Simulation summary

[Stillinger-Weber (force field)] Cd4SSe3 (space group No. 25): volume per atom = 26.9 Å3/atom